Computed values

RPBE//r2SCAN+rVV10 gives the etch step (*O)2SiF2 + HCl(g) → (*O)SiClF2 + *OH (HCl breaking the Si-O back bond; once the site has reacted with 1 HF) on OH-covered amorphous SiO2 (4.1 nm⁻²) (Si site with initial d(Si–F) = 1.57, 1.57 Å and d(Si–O) = 1.61, 1.61 Å, 1.45 nm² supercell) (remark: r2SCAN+rVV10 missed its lab check on barriers; one patch of a glass that a learned potential made; one site of one small amorphous model; the surface is metastable, as it has a lower form) an activation barrier relative to the adsorbed state of 1.53 eV, a ΔETS (relative to the separated reactants) of 1.43 eV and a barrier height for the reverse reaction of 1.38 eV.
HSE06-D3(BJ)//r2SCAN+rVV10 with a CCSD(T) cluster correction predicts that the reaction GeH3SiH3(g) + H* → SiH3* + GeH4(g) (exchange with a surface group; the molecule's Si atom gives one of its own H atoms to the leaving group, and takes the surface's) at a surface Si atom on H-covered Si(110) (1.25 nm² cell) (remark: not checked against measurements) has an energy barrier relative to the adsorbed reactants of 2.13 eV, a ΔETS (vs. separated reactants) of 1.80 eV, a reverse activation barrier Ea,r with respect to the adsorbed products of 2.13 eV and an overall barrier for reaction and desorption, taken as the largest uphill energy difference from any earlier to any later state of 2.13 eV.